Computed values

formula & functional & remark & energy change on exchange with a surface atom [eV] \\
\hline
one adsorbed Re atom on an Au(100) substrate & r²SCAN+rVV10 & the adatom is metastable, as it's lower once it enters or rearranges the surface & -0.628 \\
a single Zr adatom on Ir(100) & r²SCAN+rVV10 & - & 0.349 \\
one adsorbed Co atom on an Rh(110) substrate & GGA-PBEsol & - & 0.110 \\
single Mo atom adsorbed on a pseudomorphic Zn bilayer on Cu(100) & r²SCAN+rVV10 & a lower site may have been missed; the adatom is metastable, as it's lower once it enters or rearranges the surface; the adatom is partly embedded, or the surface buckles under it; probably depends on the cell's size; functionals disagree on its spin; the added element's arrangement is assumed & -1.978 \\